| crystal | system | method | E_strained − E_unstrained [meV atom⁻¹] | applied uniaxial stress (σ > 0 for tension) [GPa] |
|---|---|---|---|---|
| cubic aluminum phosphide | +3.6% uniaxial strain along [111] | r2SCAN+D3(BJ)-ATM | 13.11 | 5.739 |